Compound; Symmetry; System; Functional; Remark; Mean atomic volume [Å3/atom]
CaRb2Cl2I2; I4/mmm; -; r²SCAN; -; 38.4
Al2InRe; I4/mmm; -; PBEsol; -; 16.0
Sn4Sr2TeS5; C2; -; AM05; -; 26.6
PtV7; I4/mmm; -; MACE-MPA-0 (machine-learned potential); -; 13.6
strontium hexafluorogermanate; Fm-3m; +2.4% biaxial strain in the (111) plane; TM; -; 18.8
Al3InP4; Pmm2; -; HISS; -; 21.4
Cu2TeBr6; R-3; -2.4% uniaxial strain along [1-100]; HSE06+D3; doubtful: the cell may not be fully relaxed; 29.5
RhClI2; C2/m; -; r2SCAN+D3(BJ)-ATM; -; 30.1
ZnRu3; P-6m2; +2% biaxial strain in the (10-10) plane; PBEsol; -; 13.8
VZrS3Te; P3m1; -; r2SCAN+rVV10; -; 22.3
CuBa4NaC2O10; I-42m; at 3 GPa; PET-OMAD-S (machine-learned potential); -; 13.8
Ru3Pd3Ge2Si; Amm2; -; MACE-MPA-0 (machine-learned potential); doubtful: it relaxed to a cell whose proportions differ from the given one's by over 8%; 14.5
CuYP; P-6m2; -; r²SCAN; -; 17.5
Ni2SnSb; P-6m2; +1.2% biaxial strain in the (0001) plane; vdW-DF3-opt2; -; 17.2
SnZnCu2S2Te2; Fmm2; at 8 GPa; PET-OMat-S (machine-learned potential); -; 22.0
Ir2EuBaGe6; Amm2; -; optPBE-vdW; -; 21.2
Mo4Se5Te3; P3m1; -; r2SCAN+rVV10+SOC; -; 22.4
PbYGe; Pm; -; MACE-MPA-0 (machine-learned potential); -; 25.4
Ga4PAs2Sb; P-42m; -; PBEsol; -; 23.4
InTi2Hf3; Cmmm; at 3 GPa; PET-MAD-S 1.6 (machine-learned potential); -; 19.7
Be2CuAlTe4; I-42m; at 3 GPa; HISS; -; 23.7
SnGe5Si2; Cmm2; -; HSE03; -; 23.6
ScSbO4; Cmmm; -; PET-OMat-S+D3(BJ) (machine-learned potential); -; 12.0
AgBaI2Br; C2; -; SevenNet-0+D3(BJ) (machine-learned potential); -; 37.8